Computed values

1. N2O on the rutile TiO2 (110) surface, bare, adsorbed without dissociation, 0.87/nm²: rev-vdW-DF2//r2SCAN+rVV10 (remark: depends on the slab's thickness) ΔE_ads (negative means binding) -0.39 eV
2. cyclo[CH2CH2CH2CH2CH2] adsorbed on Si-terminated CoSi2(111): r2SCAN+rVV10//rev-vdW-DF2 (remark: the same calculation in rev-vdW-DF2 missed its lab check) binding energy to the surface (negative if bound) -0.41 eV, reaction energy of formation from gaseous CH4 and gaseous H2 3.52 eV
3. the aqueous cleavage of the Ga-O bond of Ga(OH)2(H2O)-OGa(OH)2(H2O) (a cluster model of Ga2O3) by HCl, 3 further explicit waters, etchant at 1 mol/L, its parts already together, a path on which the metal first binds the new group: PBE0-D3(BJ)/SMD//B3LYP-D4 (remark: this method missed its lab check; the change with temperature is unreliable; the metal has fewer neighbors than in many solids, so may react far more easily than its film; the metal may hold too few waters; ωB97M-V's barriers on metals are below measured ones; forms with a further bridge, which can be much lower, were left out) log10 of the per-bond transition state theory rate in s⁻¹ at 80 °C with 1 M preformed etchant complex 8.1
4. single gas-phase pair of neutral Li and Ge atoms, energies in the center-of-mass system, collision at zero impact parameter, lowest state found: scalar-relativistic PBE0 (remark: not checked against measurements) classical turning point at 1 eV 1.648 angstrom, classical turning point at 3 eV 1.502 angstrom, classical turning point at 10 eV 1.200 angstrom, classical turning point at 30 eV 0.910 angstrom, classical turning point at 100 eV 0.654 angstrom, classical turning point at 300 eV 0.450 angstrom
5. hydroxylated m-ZrO2(-111) with 4.5 × 10¹⁴ bridging OH/cm², tetrakis(dimethylamido)hafnium adsorbed, surface cell area 1.33 nm²: optB88-vdW//r2SCAN+rVV10 (remark: not checked against measurements; includes a rearrangement of the surface) E_ads of the molecule (negative = bound) -2.74 eV
6. *H2O + *Cl → *HCl + *OH on the mixed Al/Ni-terminated NiAl(110) surface: harmonic transition-state theory on r2SCAN+rVV10//rev-vdW-DF2 (remark: the same calculation in rev-vdW-DF2 missed its lab check on barriers; a lower minimum lies just before the saddle) log10 of the forward rate constant in s⁻¹ at 200 °C, per site at unit coverages 4.6, log10 of the forward rate constant in s⁻¹ at 300 °C, per site at unit coverages 6.2, log10 of the forward rate constant in s⁻¹ at 400 °C, per site at unit coverages 7.3
7. monoclinic HfO2 [P21/c], Pd on Hf's site: hybrid DFT (HSE06) (remark: less sure for a partly filled d or f shell; a charge may not be stable; the host's gap may be too narrow) transition level ε(−/0) measured from the VBM 2.32 eV, transition level ε(−/0) measured down from the CBM 3.37 eV, transition level ε(2−/−) measured from the VBM 2.46 eV, transition level ε(2−/−) measured down from the CBM 3.22 eV
8. ZnGaInO4 [P2/m, #10], interstitial N (N_i), no cation disorder, net spin moment 2 μB in charge state +1 and 1 μB in charge state 0, charge state +1 being a metastable configuration: DFT (r2SCAN) (remark: one charge is never the lowest (negative U); such values missed their lab check) structural relaxation energy of the q = +1 state from the atomic positions of the q = 0 state 1.01 eV, mean number of phonons emitted (Huang–Rhys factor) on relaxing in charge state +1 from the charge 0 geometry 30, 1D effective phonon energy ħΩ, charge +1, +1/0 CCD 28 meV, structural relaxation energy of the q = 0 state from the atomic positions of the q = +1 state 1.23 eV, mean number of phonons emitted (Huang–Rhys factor) on relaxing in charge state 0 from the charge +1 geometry 35, 1D effective phonon energy ħΩ, charge 0, +1/0 CCD 31 meV
9. Si(OH)3-OB(OH)2 + HF + H3O⁺ reaction in water (Si-O cleavage, borosilicate glass cluster model), microsolvated by 3 additional H2O, c(preassociated etchant) = 1 mol/L, competing associative path, not the lowest path found: ωB97M-V/C-PCM//B3LYP-D4 (remark: this method missed its lab check) ΔG‡ at 25 °C (maximum rise in G from the reactants or any prior minimum) 65.3 kJ/mol
10. 2,3-dimethyl-1,3-butadiene adsorbed on bare Cu(111), adsorbed without dissociation, 1.14/nm²: vdW-DF2 (remark: the same calculation in r2SCAN+rVV10 missed its lab check) ΔE_ads (negative means binding) -0.39 eV
11. Rh/1H-MoTe2 free-standing monolayer with one Te2 double vacancy, both Te atoms of a column removed (one Rh atom), at its most stable site: r2SCAN+rVV10 perpendicular distance from the mid-plane of the sheet 0.44 angstrom, Bader charge of Rh -0.60 e, μ_Rh (Hirshfeld) 0.22 μB, net spin magnetization 1 μB, closest Rh–Mo distance 2.38 angstrom
12. gaseous RhMe⁺, cation of: methylrhodium: ωB97M-V//ωB97X-D3(BJ) GS spin multiplicity 2
13. amorphous phase of In-Ga-Zn-O with 2:1:1 cation stoichiometry, O atom (bonded to 2 In and 2 Ga; 3.09 Å from the defect) at an O vacancy (charge 0; the missing O was bonded to 3 In and 1 Zn; nearest metals In at 1.8 Å, In at 2.0 Å, Zn at 2.1 Å, In at 2.6 Å and Ga at 3.3 Å): LAK on r2SCAN geometries (remark: such values missed their lab check; a learned potential made the glass) C_Q(¹⁷O) -3.10 MHz
14. gas-phase abstraction Ru(C2H5)Cp(CO)2 + CH3 → Ru(C2H4)Cp(CO)2 + CH4: ωB97X-D3(BJ) ΔS of reaction at 1 bar and 298 K 3.5 J/(mol K), zero-point energy difference (products minus reactants) 0.8 kJ/mol
15. gaseous Rh(C2H4)(CO), name: carbonyl(ethylene)rhodium: r2SCAN-D4//ωB97X-D3(BJ) (remark: not checked against measurements) VIE 8.26 eV, EA_v 1.46 eV, adiabatic electron affinity (AEA) 1.70 eV, vertical detachment energy (VDE) of the anion 1.83 eV
16. α-GeTe, Sc on the Ge site (Sc_Ge): r2SCAN+rVV10 d_NN(Sc–Te) at q = +1 2.95 angstrom, Δr(Sc) from the lattice site, q = +1 0.35 angstrom
17. amorphous HfF4, reaction Hf(hfac)* + F* + Hhfac(g) → Hf(hfac)2* + HF(g) at a top Hf atom (originally bonded to 6 F), 1.39 nm² cell: ωB97M-V//r2SCAN+rVV10 (remark: not checked against measurements; a state may be metastable; one site of one small amorphous model) ligand-uptake reaction energy -0.44 eV
18. a single Ru adatom on Mo(110) with Ru in a quarter of its top layer: r2SCAN+rVV10 (remark: the added element's arrangement is assumed) shortest distance to an Mo atom at the most stable adsorption site 2.33 angstrom, vertical adatom height in the most favourable adsorption site, referenced to the clean surface's outermost atom 1.75 angstrom, Bader charge at the most stable site -0.50 e, magnitude of the adatom's Hirshfeld magnetic moment (spin only) at the lowest-energy site 0.00 μB
19. the aqueous conversion of [Hf(C2O4)2(H2O)4] (square antiprismatic, singlet, ligand bound by 4 carboxyl O) to [Hf(C2O4)2(H2O)3] (capped trigonal prismatic, singlet, ligand bound by 4 carboxyl O), balanced by liquid water; ligand, in any protonation state: oxalate: r2SCAN-D4/SMD//B3LYP-D4 with no outer waters (remark: not checked against measurements) standard Gibbs free energy change at 25 °C 7.5 kJ/mol
20. electron-induced heterolysis CF3OH → CF3⁺ + OH⁻ in the gas phase, parent molecule: trifluoromethanol: B2GP-PLYP-D3(BJ)//ωB97X-D3(BJ) (remark: not checked against measurements) thermodynamic energy threshold E_thr at 0 K 12.08 eV
21. gas-phase ion-pair formation e⁻ + SnMe2(NH2) → SnMe2⁺ + NH2⁻ + e⁻: r2SCAN-D4//ωB97X-D3(BJ) (remark: not checked against measurements) thermodynamic energy threshold E_thr at 0 K 9.16 eV
22. 6-cation-layer free-standing (10-10) slab of hexagonal wurtzite AlN (P63mc), 2×1 slab, coverage of 4 H2O per 31 Å² on each face: PBEsol on r2SCAN+rVV10 geometries (remark: not checked against measurements; sensitive to the arrangement of H) vacuum-level difference ΔE_vac between the two sides (absolute value) 0.00 eV
23. α-cristobalite SiO2(101) surface with 4.9 single silanol groups per nm², band of the O-H stretch of OH bonded to Si (2 modes per cell) at the reacting site before the step O-H* + SiH2I2 → O-SiH2I* + HI, 1.6 nm² surface cell: rev-vdW-DF2 (remark: such values missed their lab check in r2SCAN+rVV10) intensity-weighted centroid of the harmonic frequencies 3622 cm-1
24. amorphous Si3N4 film surface with NH2 and NH site densities of 4.3 and 4.3 nm⁻², respectively, (cyclopentadienyl)tris(dimethylamido)hafnium adsorbed on a full inhibitor layer of hexafluoroacetylacetone (enol) (bound by Hhfac + NH2* → C5HO2F6* + NH3; 1.7 per nm²), less one molecule per cell,, surface cell area 1.16 nm²: transition-state theory on HSE06-D3(BJ)//r2SCAN+rVV10 (remark: not checked against measurements; one patch of a glass that a learned potential made; the slab has a lower form; with estimated vibrations) activation energy for molecular desorption from the Arrhenius equation at 250 °C 1.03 eV, log10 of the first-order rate constant for molecular desorption in s⁻¹ at 150 °C 6.8, log10 of the first-order rate constant for molecular desorption in s⁻¹ at 250 °C 9.2, log10 of the first-order rate constant for molecular desorption in s⁻¹ at 350 °C 10.8
25. W [Im-3m], I migration by the interstitial mechanism, under 1 bar each of HI and H2, as if the solution stayed dilute and no compound formed: r2SCAN + harmonic transition-state theory (remark: not checked against measurements; the small cell strains the interstitial, raising its energy; the small cell strains the saddle, raising its energy) log₁₀[Φ/(atoms m⁻¹ s⁻¹)] at 100 °C -189.8, log₁₀[Φ/(atoms m⁻¹ s⁻¹)] at 400 °C -97.9, log₁₀[Φ/(atoms m⁻¹ s⁻¹)] at 800 °C -55.2
26. Al-terminated L12 Al3Sc(110) with a flat, clean surface, primitive surface cell: r2SCAN + Boltzmann transport (remark: this method missed its lab check on pure metals) drift-momentum loss fraction 1 − p on electron scattering (specular = 0) 0.140, Δρ·d per surface, thick-film limit, averaged over current directions 3.45 μΩ cm nm, resistivity increase due to surface scattering times film thickness, per surface, for thick films carrying current along [001] 4.03 μΩ cm nm, resistivity increase due to surface scattering times film thickness, per surface, for thick films carrying current along [1-10] 2.87 μΩ cm nm, degree of diffuse electron scattering 1 - p without relaxation (0 when purely specular) 0.159, Δρ·d per surface, thick-film limit, p = 0 24.74 μΩ cm nm
27. HCl-treated bixbyite Y2O3(111) (bare before treatment, 0.5 HCl/nm² adsorbed), reaction HCl(g) → HCl(surface, split or whole), 1.94 nm² supercell: RPBE//r2SCAN+rVV10 (remark: not checked against measurements) average ΔE of reaction over the coverage range from zero to the present coverage -2.70 eV
28. polar orthorhombic (Pca21) ZrO2 with Ce on 6.25% of the cation sites, film constrained in plane to the (111) net of the polar phase, biaxially strained by +2%, own lowest-energy orientation, alloy modeled by one Zr30Ce2O64 SQS: r2SCAN+rVV10 mean Bader charge on Ce atoms 2.42 e, mean Bader charge on Zr atoms 2.69 e, mean Bader charge on O atoms -1.34 e
29. amorphous In-Ga oxide (In:Ga = 3:1), In atom (bonded to 6 O at 2.04 to 2.42 Å), defect-free, quenched sample 3: DFT (r2SCAN) (remark: such values missed their lab check, which had only other elements; a learned potential made the glass) ¹¹⁵In nuclear quadrupole coupling constant (C_Q) -280 MHz, asymmetry parameter η of the electric field gradient tensor 0.24
30. single gas-phase pair of neutral Na and Rh atoms, spin-polarized (unrestricted), lowest state found: scalar-relativistic r2SCAN total spin squared ⟨S²⟩ at an interatomic distance of 1.8 Å 2.01, total spin squared ⟨S²⟩ at an interatomic distance of 2 Å 2.02, total spin squared ⟨S²⟩ at an interatomic distance of 2.2 Å 2.03, total spin squared ⟨S²⟩ at an interatomic distance of 2.4 Å 2.03
31. Hf0.5Zr0.5O2 in the polar orthorhombic phase (space group Pca2_1, No. 29) with uncompensated V_O on 6.25% of O sites, cell and ions relaxed to zero stress, single Hf16Zr16O60 SQS cell, single-domain state, 1 along the long axis, 3 along P measured from the fluorite phase: r2SCAN+rVV10 clamped-ion e33 0.65 C m⁻², relaxed-ion minus clamped-ion piezoelectric constant e33 -2.86 C m⁻², clamped-ion component C33 of the elastic tensor 400 GPa
32. the reaction Hf(NH)Br2* → Hf(NH)Br* + Br* on Hf/N-terminated HfN(100): optB88-vdW//rev-vdW-DF2 (remark: this method puts whole depositions too far uphill; the program warned about an electronic state) energy change of the surface reaction, each species adsorbed on its own -0.09 eV